Calculated properties

Ca3GaO (Pm-3m), (001)-plane biaxial strain: +1.6%, cell clamped out of plane; GGA-PBEsol; D(E) averaged from about 0.2 eV below to about 0.2 eV above EF 0.718 states/eV per atom; elastic strain energy 4.067 meV per atom; ⟨σ∥⟩ (tension positive) 1.854 GPa